{"formula": "BaRuIrAs2", "sg": "I-4m2, no. 119", "xc": "DFT (r2SCAN)", "volume [Å³/atom]": 22}
{"formula": "Mg2STe", "sg": "I-42d, no. 122", "xc": "PET-OMat-S (machine-learned potential)", "volume [Å³/atom]": 28}
{"formula": "La2Zn2AlIn", "sg": "Cm, no. 8", "xc": "BEEF-vdW", "volume [Å³/atom]": 25}
{"formula": "Cs2ZnSnTe4", "sg": "I-42m", "xc": "PET-MAD-S 1.6 (machine-learned potential)", "volume [Å³/atom]": 39}
{"formula": "Ti4C3As", "sg": "C2/m, no. 12", "xc": "SCAN+rVV10", "volume [Å³/atom]": 12}
{"formula": "La2Pd5PtGa", "sg": "Cm, no. 8", "xc": "DFT (r2SCAN)", "volume [Å³/atom]": 19}
{"formula": "Cs6Ag3AuI2", "sg": "C2, no. 5", "xc": "hybrid DFT (HSE06)", "volume [Å³/atom]": 59}
{"formula": "Mg3Y3RhAgAu", "sg": "P-6, no. 174", "xc": "DFT (r2SCAN)", "volume [Å³/atom]": 22}
{"formula": "Ba2CoB2O6", "sg": "C2/m, no. 12", "xc": "DFT (r2SCAN)", "remark": "not the ground state", "volume [Å³/atom]": 13}
{"formula": "In3P2Sb", "sg": "I-4m2, no. 119", "xc": "DFT (r2SCAN)", "volume [Å³/atom]": 29}
{"formula": "W2MoCrC4", "sg": "P-62m", "xc": "DFT (r2SCAN)", "volume [Å³/atom]": 10}
{"formula": "Ca4La3YIr4Zn4", "sg": "C2", "xc": "DFT (r2SCAN)", "volume [Å³/atom]": 24}
{"formula": "AcLaTl2Te2Se2", "sg": "P2/m, no. 10", "xc": "DFT (r2SCAN)", "volume [Å³/atom]": 37}
{"formula": "SrBe2PAs", "sg": "I4mm, no. 107", "xc": "DFT (r2SCAN)", "volume [Å³/atom]": 18}
{"formula": "Pd3Cu4", "sg": "Fmmm", "xc": "DFT (PBEsol)", "remark": "doubtful: it relaxed to a cell whose proportions differ from the given one's by over 8%", "volume [Å³/atom]": 13}
{"formula": "Na2LaTcN4", "sg": "C2, no. 5", "xc": "DFT (PBEsol)", "volume [Å³/atom]": 17}
{"formula": "Rb3Li2I5", "sg": "Immm, no. 71", "xc": "DFT (PBEsol)", "volume [Å³/atom]": 37}
{"formula": "VZn2Ga", "sg": "P4/mmm, no. 123", "xc": "DFT (r2SCAN)", "volume [Å³/atom]": 14}
{"formula": "Mo2BC", "sg": "Cmcm, no. 63", "xc": "DFT (PBEsol)", "volume [Å³/atom]": 10}
{"formula": "IrGa2O6", "sg": "Pnnm, no. 58", "xc": "DFT (r2SCAN)", "volume [Å³/atom]": 11}
{"formula": "TiAl3Co2Cu4", "sg": "Amm2, no. 38", "xc": "MACE-MPA-0 (machine-learned potential)", "volume [Å³/atom]": 13}
{"formula": "Cs2InBr5", "sg": "I4mm, no. 107", "xc": "PET-OMat-S+D3(BJ) (machine-learned potential)", "volume [Å³/atom]": 41}
{"formula": "NbMo3S8", "sg": "Cm", "xc": "r2SCAN+D3(BJ)", "volume [Å³/atom]": 18}
{"formula": "AuCu2GaTe4", "sg": "Amm2, no. 38", "xc": "MACE-MPA-0 (machine-learned potential)", "volume [Å³/atom]": 29}